DFT results

1. Sr<sub>2</sub>TiRuO<sub>6</sub> [P4/mmm], -1.2% isotropic strain within the (100) plane: GGA-PBEsol density of electronic states g(E) within roughly 0.2 eV on either side of the Fermi level 0.359 states/eV per atom, degree of spin polarisation around E<sub>F</sub> 12.19 %, largest local spin magnetic moment μ<sub>spin</sub> 0.336 μB
2. Hf2SSeTe2 [P3m1]: rVV10 (remark: doubtful) density of electronic states g(E) within roughly 0.2 eV on either side of the Fermi level 0.353 states/eV per atom
3. ScV2N2Br [P-6m2], +4.5% uniaxial strain along [1-100]: PW91 density of electronic states g(E) within roughly 0.2 eV on either side of the Fermi level 0.842 states/eV per atom, energy difference ΔE with respect to the unstrained lattice 18.21 meV/atom, longitudinal stress in uniaxial tension (+) or compression (−) 9.370 GPa
4. FeBi2Se4, sheet: LDA (remark: doubtful) density of electronic states g(E) within roughly 0.2 eV on either side of the Fermi level 0.836 states/eV per atom